First-principles data

Compound; Space group; Method; Bulk modulus [GPa]
ordered Zr1.5Ti0.5FeAl3; R3m; PET-OMat-S (machine-learned potential); 118
TaIr; Cmcm; PBEsol; 282
ordered Ge0.125Si0.875C; F-43m; vdW-DF2; 184
TaRu2Sb; P4/mmm; PBEsol; 239